First-principles data

Q: What does r²SCAN give for ZrSnO4 in I41/a?
A: The density is 6.615 g/cm³, the mean NN distance is 2.006 angstrom, the a-axis length is 5.088 angstrom, the c-axis lattice parameter is 10.63 angstrom, the average distance from Zr to its 4 nearest neighbors is 2.134 angstrom and the average distance from Sn to its 4 nearest neighbors is 1.981 angstrom.

Task: estimate the r²SCAN result for SrMg2O3 in Immm, no. 71.
Answer: density 4.177 g/cm³, mean NN distance 2.122 angstrom, a-axis length 3.354 angstrom, unit cell dimension b 4.139 angstrom, c-axis lattice parameter 10.55 angstrom and mean bond length between the Mg site and its 5 nearest neighbours 2.043 angstrom

Q: What does r²SCAN give for MnCuAl2 in P4/mmm, no. 123?
A: The density is 5.391 g/cm³, the mean NN distance is 2.615 angstrom, the a-axis length is 3.909 angstrom, the c-axis lattice parameter is 3.475 angstrom and the mean bond length between the Mn site and its 12 nearest neighbours is 2.665 angstrom.

Q: What does r²SCAN give for Ti3NbAl2Ru6 in C2/m, no. 12?
A: The density is 8.703 g/cm³, the mean NN distance is 2.623 angstrom, the a-axis length is 8.640 angstrom, the unit cell dimension b is 6.114 angstrom, the c-axis lattice parameter is 6.820 angstrom and the angle β between the conventional lattice vectors a and c is 108.2 °.

Q: What does r²SCAN give for ordered Mo0.5W2.5Co in P-4m2, no. 115?
A: The density is 16.01 g/cm³, the mean NN distance is 2.517 angstrom, the a-axis length is 4.911 angstrom, the c-axis lattice parameter is 4.874 angstrom, the average distance from Mo to its 14 nearest neighbors is 2.848 angstrom and the average distance from W to its 14 nearest neighbors is 2.846 angstrom.

Q: What does r²SCAN give for TaZr3CN3 in P4mm, no. 99?
A: The density is 8.873 g/cm³, the mean NN distance is 2.237 angstrom, the a-axis length is 3.234 angstrom, the c-axis lattice parameter is 9.101 angstrom and the mean bond length between the Zr site and its 6 nearest neighbours is 2.288 angstrom.

Q: What does r²SCAN give for Cs2CoRhS4 in Imm2?
A: The density is 3.982 g/cm³, the mean NN distance is 2.521 angstrom, the a-axis length is 7.096 angstrom, the unit cell dimension b is 11.90 angstrom, the c-axis lattice parameter is 5.488 angstrom and the average distance from Co to its 4 nearest neighbors is 2.201 angstrom.

Q: What does r2SCAN+rVV10 give for Ta2WSnS8 in P3m1, no. 156?
A: The density is 6.392 g/cm³, the mean NN distance is 2.481 angstrom, the a-axis length is 3.346 angstrom, the c-axis lattice parameter is 24.68 angstrom and the mean bond length between the S site and its 3 nearest neighbours is 2.482 angstrom.

Task: estimate the r²SCAN result for VPd2Zn in P4/mmm.
Answer: density 9.824 g/cm³, mean NN distance 2.672 angstrom, a-axis length 2.748 angstrom, c-axis lattice parameter 7.368 angstrom and mean bond length between the Pd site and its 12 nearest neighbours 2.701 angstrom

Q: What does HSE06 give for chalcopyrite AgFeSe2?
A: The density is 5.417 g/cm³, the mean NN distance is 2.462 angstrom, the a-axis length is 5.965 angstrom, the c-axis lattice parameter is 11.08 angstrom and the mean bond length between the Se site and its 2 nearest neighbours is 2.393 angstrom.

Task: estimate the r²SCAN result for KClF2 in R-3m, no. 166.
Answer: density 2.045 g/cm³, mean NN distance 2.073 angstrom, a-axis length 4.341 angstrom and mean bond length between the K site and its 6 nearest neighbours 2.672 angstrom

Task: estimate the r²SCAN result for ZrPbO4 in I-4m2.
Answer: density 6.579 g/cm³, mean NN distance 2.103 angstrom, a-axis length 4.027 angstrom, c-axis lattice parameter 11.28 angstrom and mean bond length between the Pb site and its 6 nearest neighbours 2.167 angstrom

Q: What does r²SCAN give for TiMoRu2 in Cmcm, no. 63?
A: The density is 9.878 g/cm³, the mean NN distance is 2.588 angstrom, the a-axis length is 6.599 angstrom, the unit cell dimension b is 8.420 angstrom, the c-axis lattice parameter is 4.187 angstrom and the mean bond length between the Mo site and its 8 nearest neighbours is 2.711 angstrom.

Task: estimate the r²SCAN result for ZnPbSb2 in I-42d, no. 122.
Answer: density 6.495 g/cm³, mean NN distance 2.715 angstrom, a-axis length 6.391 angstrom, c-axis lattice parameter 12.92 angstrom and average distance from Pb to its 4 nearest neighbors 2.923 angstrom

Task: estimate the HSE06 result for CsKPdSi2 in P-6m2, no. 187.
Answer: density 2.662 g/cm³, mean NN distance 2.718 angstrom, a-axis length 5.997 angstrom, c-axis lattice parameter 6.702 angstrom and avg. 1NN shell distance (Si site) 2.105 angstrom

Task: estimate the r²SCAN result for Ti2HfC3 in Immm, no. 71.
Answer: density 7.829 g/cm³, mean NN distance 2.191 angstrom, a-axis length 3.140 angstrom, unit cell dimension b 4.453 angstrom, c-axis lattice parameter 9.411 angstrom and mean bond length between the Hf site and its 6 nearest neighbours 2.250 angstrom

Task: estimate the r²SCAN result for HYSe2 in R3m, no. 160.
Answer: density 4.126 g/cm³, mean NN distance 2.384 angstrom, a-axis length 3.903 angstrom and mean bond length between the H site and its 6 nearest neighbours 2.817 angstrom

Task: estimate the r2SCAN+D3(BJ) result for H2InCl5 in P1, no. 1.
Answer: density 2.545 g/cm³, mean NN distance 1.769 angstrom, a-axis length 5.180 angstrom, unit cell dimension b 6.489 angstrom, c-axis lattice parameter 6.686 angstrom and mean bond length between the In site and its 4 nearest neighbours 2.401 angstrom

Q: What does r²SCAN give for Ti4CoPd in Cmmm, no. 65?
A: The density is 6.564 g/cm³, the mean NN distance is 2.655 angstrom, the a-axis length is 4.301 angstrom, the unit cell dimension b is 9.787 angstrom, the c-axis lattice parameter is 4.290 angstrom and the mean bond length between the Co site and its 12 nearest neighbours is 2.784 angstrom.

Task: estimate the r²SCAN result for PdSn2 in Pnnm, no. 58.
Answer: density 8.392 g/cm³, mean NN distance 2.711 angstrom, a-axis length 6.427 angstrom, unit cell dimension b 6.553 angstrom, c-axis lattice parameter 3.231 angstrom and mean bond length between the Pd site and its 6 nearest neighbours 2.712 angstrom

Task: estimate the r²SCAN result for La2Ni2SiAs in P-6m2, no. 187.
Answer: density 6.686 g/cm³, mean NN distance 2.636 angstrom, a-axis length 4.104 angstrom, c-axis lattice parameter 8.481 angstrom and mean bond length between the Si site and its 3 nearest neighbours 2.370 angstrom

Q: What does r²SCAN give for CdMg2ZnSeTe3 in Amm2, no. 38?
A: The density is 4.607 g/cm³, the mean NN distance is 2.670 angstrom, the a-axis length is 4.432 angstrom, the unit cell dimension b is 8.945 angstrom, the c-axis lattice parameter is 12.51 angstrom and the mean bond length between the Cd site and its 4 nearest neighbours is 2.784 angstrom.

Q: What does r²SCAN give for LuSnSbO6 in P312, no. 149?
A: The density is 7.424 g/cm³, the mean NN distance is 2.030 angstrom, the a-axis length is 5.273 angstrom, the c-axis lattice parameter is 4.750 angstrom and the mean bond length between the Sn site and its 6 nearest neighbours is 2.064 angstrom.

Q: What does r²SCAN give for gamma′-tetranickel nitride (-1.6% equibiaxial strain in (001))?
A: The density is 8.387 g/cm³, the mean NN distance is 1.977 angstrom, the shortest Ni nearest-neighbour distance is 1.816 angstrom, the longest Ni bond length in the first coordination shell is 2.605 angstrom and the strain along the (001) plane normal is 1.168 %.

Task: estimate the r²SCAN result for AgCuSn in Pmc2_1, no. 26.
Answer: density 8.645 g/cm³, mean NN distance 2.633 angstrom, a-axis length 3.188 angstrom, unit cell dimension b 4.790 angstrom, c-axis lattice parameter 7.300 angstrom and mean bond length between the Cu site and its 7 nearest neighbours 2.680 angstrom

Q: What does HSE06 give for CdMnSe2 in Pmm2 (remark: not the ground state)?
A: The density is 4.893 g/cm³, the mean NN distance is 2.603 angstrom, the a-axis length is 4.282 angstrom, the unit cell dimension b is 4.282 angstrom, the c-axis lattice parameter is 18.06 angstrom and the mean bond length between the Se site and its 4 nearest neighbours is 2.618 angstrom.

Q: What does r²SCAN give for Pd2In3 in P-3m1, no. 164 (-1.6% equibiaxial strain in (0001))?
A: The density is 9.445 g/cm³, the mean NN distance is 2.744 angstrom and the longest In bond length in the first coordination shell is 3.274 angstrom.

Q: What does PBEsol give for ScIrSi3 in I4mm, no. 107?
A: The density is 6.656 g/cm³, the mean NN distance is 2.434 angstrom, the a-axis length is 4.053 angstrom, the c-axis lattice parameter is 9.761 angstrom and the mean bond length between the Sc site and its 17 nearest neighbours is 3.153 angstrom.

Q: What does r²SCAN give for Sn6S5Te in C2/m, no. 12?
A: The density is 5.309 g/cm³, the mean NN distance is 2.794 angstrom, the a-axis length is 7.156 angstrom, the unit cell dimension b is 12.85 angstrom, the c-axis lattice parameter is 7.258 angstrom and the angle β between the conventional lattice vectors a and c is 110.3 °.

In the lab, RhAsSe (pyrite type, Pa-3) shows a density of 8.16 g/cm³ (298 K, X-ray density).
Q: What does r²SCAN give for RhAsSe in P2_13, no. 198?
A: The density is 8.021 g/cm³, the mean NN distance is 2.443 angstrom, the a-axis length is 5.969 angstrom and the mean bond length between the As site and its 4 nearest neighbours is 2.454 angstrom.

Task: estimate the HSE06 result for Zn2GeTe4 in I-4, no. 82.
Answer: density 5.562 g/cm³, mean NN distance 2.626 angstrom, a-axis length 5.960 angstrom, c-axis lattice parameter 12.00 angstrom and mean bond length between the Zn site and its 4 nearest neighbours 2.676 angstrom

Q: What does PBEsol give for ZnInAl3 in Cm, no. 8?
A: The density is 4.547 g/cm³, the mean NN distance is 2.622 angstrom, the a-axis length is 5.709 angstrom, the unit cell dimension b is 5.712 angstrom, the c-axis lattice parameter is 6.457 angstrom and the angle β between the conventional lattice vectors a and c is 115.1 °.